Computed values

- NiAs-type PdTe, (11-20) surface, d_slab = 8.3 Å: r2SCAN E_surf 0.50 J/m^2